Calculated properties

Formula & Symmetry & Theory & Result \\
\hline
Sn4TeSe3 & Pm & HSE06+D3 & calculated minimum direct band gap 1.07 eV; mass per unit volume 6.56 g/cc; decomposition energy ΔE$_{d}$ (compound minus competing phases) 15 meV/atom \\
NaNbS2 & P63/mmc & r2SCAN meta-GGA & calculated minimum direct band gap 1.55 eV \\
MgZnS2 & P-4m2 & r²SCAN+rVV10 & calculated minimum direct band gap 3.22 eV \\
PbHg2O4 & C2/m & HSE06 hybrid DFT & calculated minimum direct band gap 1.52 eV; mass per unit volume 10.16 g/cc; decomposition energy ΔE$_{d}$ (compound minus competing phases) 37 meV/atom \\
MnTi$_{2}$S$_{6}$ & C2/m, No. 12 & HSE06 hybrid DFT & calculated minimum direct band gap 0.89 eV \\
AgCuAl$_{2}$S$_{4}$ & I$\bar{4}$, No. 82 & HSE06 hybrid DFT & calculated minimum direct band gap 3.04 eV; mass per unit volume 3.67 g/cc; decomposition energy ΔE$_{d}$ (compound minus competing phases) 13 meV/atom \\
Ba$_{5}$Ta$_{2}$O$_{10}$ & Cmc2$_{1}$, No. 36 & r²SCANh & calculated minimum direct band gap 4.30 eV; calculated E$_{g}$^SOC 4.23 eV; mass per unit volume 6.91 g/cc; decomposition energy ΔE$_{d}$ (compound minus competing phases) 6 meV/atom \\
CuBC$_{4}$N$_{4}$ & P$\bar{4}$3m, No. 215 & HSE06 hybrid DFT & calculated minimum direct band gap 4.98 eV \\